First-principles data

Calculations on Ni2Mg2Si3 in C2/m, monoclinic with PBEsol yield a formation energy of -0.42 eV atom⁻¹.
Calculations on Sr2RhPtSi2 in P-4m2 with AM05 (remark: doubtful: it includes the strain energy of another functional's geometry) yield a formation energy of -0.77 eV atom⁻¹.
With HSE06, we obtain for Tl2ZnSnSe4 in I-42m a theoretical minimum direct band gap of 1.145 eV and a reciprocal of the direction-averaged inverse hole effective mass of 0.548 m0.
With PBEsol, we obtain for body-centered cubic Ta (+1% biaxial strain in the (111) plane, other dimensions held) a D(E) averaged from about 0.2 eV below to about 0.2 eV above E_F of 1.364 states/eV per atom, an average Fermi velocity of 5.901 10⁵ m/s, an E_strain of 5.272 meV per atom and a mean in-plane stress σ_∥ (positive = tensile) of 4.377 GPa.
With PBEsol, we obtain for Sc4AgNi2Mg in R-3m (remark: without LO-TO splitting) a maximum zone-center phonon frequency (no LO-TO splitting) of 310 1/cm.
Calculations on Co9B2Ge4 in I-42m (+1.5% uniaxial strain along [001]) with SevenNet-0 (machine-learned potential) yield an E_strain of 1.224 meV per atom and a uniaxial stress (+ tensile, − compressive) of 2.374 GPa.
With HSE06, we obtain for Ga2Si2O7 in C2/m, monoclinic (-3.6% uniaxial strain along [001]) a theoretical band-gap energy of 5.64 eV.
With r²SCAN, we obtain for Al7PAs2Sb4 in R3m, rhombohedral a theoretical band-gap energy of 0.75 eV.